orthorhombic Ag5PdSc6 (Cmmm) by r2SCAN => NN Sc–Pd separation 2.88 angstrom, NN Sc–Ag separation 2.91 angstrom
rhombohedral PaGdO4 (R-3m) by r2SCAN => NN Pa–O separation 2.17 angstrom, NN Gd–O separation 2.41 angstrom
orthorhombic Sn7YLa2 (Cmmm) by r2SCAN => Sn–Sn nearest-neighbor distance 2.91 angstrom, NN Y–Sn separation 3.16 angstrom, NN La–Sn separation 3.31 angstrom
NiPtBi4 (P21/c) by r2SCAN+rVV10 => NN Ni–Bi separation 2.65 angstrom, NN Pt–Bi separation 2.77 angstrom
orthorhombic Pu2Ra2O7 (Imma) by r2SCAN+U => NN Pu–O separation 2.02 angstrom, NN Ra–O separation 2.64 angstrom
hexagonal AlSc3 (P63/mmc) by r2SCAN => Sc–Sc nearest-neighbor distance 3.06 angstrom, NN Sc–Al separation 3.09 angstrom
orthorhombic GaAuCu (Ama2) by r2SCAN => NN Cu–Ga separation 2.65 angstrom, NN Au–Ga separation 2.67 angstrom
Ra2Fe2O5 (P4/mmm) by r2SCAN+U => NN Fe–O separation 1.90 angstrom, NN Ra–O separation 2.81 angstrom
RaSrCe2O6 (P21/m) by r2SCAN => NN Ce–O separation 2.23 angstrom, NN Sr–O separation 2.55 angstrom, NN Ra–O separation 2.77 angstrom
cubic Pu3CaCs4O12 (Im-3m) by r2SCAN => NN Pu–O separation 1.91 angstrom, NN Ca–O separation 2.47 angstrom, NN Cs–O separation 3.10 angstrom
hexagonal NbRhBa2O6 (P63/mmc) by r2SCAN => NN Nb–O separation 1.94 angstrom, NN Rh–O separation 2.03 angstrom, NN Ba–O separation 2.79 angstrom
cubic Rh4Sc11 (Fm-3m) by r2SCAN => NN Sc–Rh separation 2.63 angstrom